Calculations on Cs2Bi(CO3)2 in C2/m with r2SCAN yield an energy above the hull (EAH) of 66 meV per atom, a cohesive energy per atom of 4.86 eV atom⁻¹, a density of 4.64 g/cm^3 and a formation energy with SOC of -1.572 eV atom⁻¹.
With r2SCAN shifted to the HSE06 gap, we obtain for Zn3B7O13F in R3c an optical absorption edge at 1 μm⁻¹ (direct transitions only) of 6.93 eV, a computed optical absorption onset relative to Eg of 0.56 eV, an optical absorption edge at 10 μm⁻¹ (direct transitions only) of 7.47 eV, an optical absorption coefficient for vertical transitions at a wavelength of 589 nm of 0.00 per μm and a theoretical maximum power conversion efficiency of a 0.5 μm thick solar cell from direct absorption of 0.0 %.
With r2SCAN, we obtain for orthorhombic F5 Ra1 Sc1 in Cmcm an effective mass of electrons along the crystallographic c axis of 2.6 m₀ and an electron effective mass along [100] of 26 m₀.
Calculations on tetragonal Ni1 O1 Po1 Sn1 in P4/nmm with HSE06 yield a computed band-gap energy of 0.00 eV.